First-principles data

* Li₃BrICl (Cc), (100) in-plane biaxial strain of -0.75%: HSE06 calculated band gap 5.48 eV